Simulation summary

We ran r2SCAN meta-GGA on AlLiGeO4 (space group Imma, orthorhombic) and found that its energy of formation is -2.41 eV/atom. We ran r2SCAN meta-GGA on Ni2Pr2I (space group P6_3/mmc, hexagonal) and found that its energy of formation is -0.72 eV/atom.